1. Rb2CrSnF6 [C2/m]: r2SCAN+U me* 3.20 m₀
2. BaCdB2O5 [C2]: r2SCAN me* 0.56 m₀
3. Ca2BiSbO6 [R-3]: r2SCAN me* 0.62 m₀
4. CsMoP2O7 [P2_1/c]: r2SCAN+U me* 5.70 m₀
5. CsK2TcO4 [I-42m]: r2SCAN me* 1.80 m₀
6. BaSiS3 [C2/c]: r2SCAN+rVV10 me* 1.40 m₀
7. HgMn5Br12 [C2/m]: r2SCAN+U+rVV10 me* 2.30 m₀
8. C6H11I3N2 [P-1]: r2SCAN+rVV10 me* 0.41 m₀
9. CsF2 [I4/mmm]: r2SCAN me* 29.00 m₀
10. SrAu2(SO4)4 [C2/c]: r2SCAN me* 13.00 m₀
11. La3AuSnS7 [P6_3]: r2SCAN me* 1.30 m₀
12. RbKF3 [Imma]: r2SCAN me* 5.70 m₀